Simulation summary

According to DFT (r2SCAN), Y2ZrS5 in Pnma, no. 62 has a n(Y 4d) per atom summed over filled states of 1.8, a n(Zr 4d) per atom summed over filled states of 2.6, a n(S 3p) per atom summed over filled states of 4.7 and a band center ε_3p − E_VBM of occupied S states of -2.52 eV. At the DFT (r2SCAN) level, LaCe3Y2N6 in C2/m shows a n(Ce 4f) per atom summed over filled states of 1.0, an EF-referenced center of mass of the occupied Ce 4f partial DOS of -1.08 eV, a n(Y 4d) per atom summed over filled states of 1.4, an EF-referenced center of mass of the occupied Y 4d partial DOS of -2.81 eV, a n(N 2p) per atom summed over filled states of 4.0 and an EF-referenced center of mass of the occupied N 2p partial DOS of -2.84 eV. At the r2SCAN+rVV10 level, K8Sb2Se in Immm, no. 71 shows a n(K 3p) per atom summed over filled states of 6.0, a band center ε_3p − E_VBM of occupied K states of -14.89 eV, a n(Sb 5s) per atom summed over filled states of 1.8, a band center ε_5s − E_VBM of occupied Sb states of -7.29 eV, a n(Sb 5p) per atom summed over filled states of 4.8 and a band center ε_5p − E_VBM of occupied Sb states of -0.41 eV. According to r2SCAN+U, K2V(CO3)(PO4) in P21/m, no. 11 has a n(K 3p) per atom summed over filled states of 6.0, a band center ε_3p − E_VBM of occupied K states of -12.84 eV, a n(V 3d) per atom summed over filled states of 3.1, a band center ε_3d − E_VBM of occupied V states of -2.12 eV, a n(C 2p) per atom summed over filled states of 1.4 and a band center ε_2p − E_VBM of occupied C states of -6.97 eV. At the r2SCAN+rVV10 level, Rb3CaCe2Se6 in C2/m, no. 12 shows a n(Rb 4p) per atom summed over filled states of 6.0, an EF-referenced center of mass of the occupied Rb 4p partial DOS of -11.03 eV, a n(Ce 5d) per atom summed over filled states of 2.0, a n(Ce 4f) per atom summed over filled states of 1.1, an EF-referenced center of mass of the occupied Ce 4f partial DOS of -0.70 eV and a n(Se 4p) per atom summed over filled states of 4.9. At the r2SCAN+rVV10 level, CsLiY2S4 in Cmcm, no. 63 shows a n(Cs 5p) per atom summed over filled states of 6.0, a band center ε_5p − E_VBM of occupied Cs states of -6.99 eV, a n(Y 4d) per atom summed over filled states of 1.7, a n(S 3p) per atom summed over filled states of 5.0 and a band center ε_3p − E_VBM of occupied S states of -1.52 eV. At the DFT (r2SCAN) level, V3Ru5 in Cmmm, no. 65 shows a n(V 3d) per atom summed over filled states of 3.8, an EF-referenced center of mass of the occupied V 3d partial DOS of -2.43 eV, a n(Ru 4d) per atom summed over filled states of 7.3 and an EF-referenced center of mass of the occupied Ru 4d partial DOS of -2.97 eV. According to DFT (r2SCAN), SrCa4Pt2 in P21/m, no. 11 has a n(Pt 5d) per atom summed over filled states of 9.5 and an EF-referenced center of mass of the occupied Pt 5d partial DOS of -3.01 eV. At the DFT (r2SCAN) level, Dy4Co3Ga16 in P4/mmm, no. 123 shows a n(Ga 4p) per atom summed over filled states of 2.0 and an EF-referenced center of mass of the occupied Ga 4p partial DOS of -3.55 eV. According to r2SCAN+rVV10, Y5Sb4Se in I4/mmm, no. 139 has a n(Se 4p) per atom summed over filled states of 4.7 and an EF-referenced center of mass of the occupied Se 4p partial DOS of -4.73 eV. At the r2SCAN+rVV10 level, Ba2Ca2Sb2F in I4/mmm shows a n(F 2p) per atom summed over filled states of 5.8 and an EF-referenced center of mass of the occupied F 2p partial DOS of -8.66 eV. According to r2SCAN+U, K2FeP2O7 in P-421m, no. 113 has a n(O 2p) per atom summed over filled states of 5.1 and a band center ε_2p − E_VBM of occupied O states of -4.29 eV.